Calculated properties

crystal  space group  functional  remark  formation enthalpy [eV per atom]
K₂CdSiS₃Te  Cm, #8  rev-vdW-DF2  doubtful: it includes the strain energy of another functional's geometry  -0.88
Hf₃MoRu₂  P4/mmm, #123  WC  -  -0.53
ordered Ge₀.₅SiSn₀.₅PbC₂  P1, #1  DFT-r2SCAN  -  0.64
Mg3Cd2ZnS6  P-4m2  rev-vdW-DF2  doubtful: it includes the strain energy of another functional's geometry  -1.16
ilmenite-type calcium tin oxide  -  MACE-MPA-0 (machine-learned potential)  -  -2.42
MgSn₂  C2/c, #15  DFT-PBEsol  -  -0.10
Ba₂ZnO₂I₂  C2/m, #12  DFT-r2SCAN  -  -2.30
Nb₂CSb MAX phase  P6₃/mmc, #194  DFT-HSE06  doubtful: it includes the strain energy of another functional's geometry  -0.54